Calculated properties

Crystal & Case & Functional & Remark & ¹¹⁵In C_Q [MHz] \\
\hline
amorphous InGaZnO_x (In/Ga/Zn molar ratio 1/2/1) & In atom (bonded to 4 O and 1 H; to 5 O without the defect; 1.93 Å from the defect) at an O vacancy holding one H (charge +1; as H on metal; the missing O was bonded to 1 In, 1 Ga and 1 Zn; nearest metals Ga at 1.8 Å, In at 2.1 Å, Zn at 2.5 Å, Ga at 2.8 Å and Zn at 3.4 Å) & LAK on r2SCAN geometries & such values missed their lab check, which had only other elements; a learned potential made the glass & 42 \\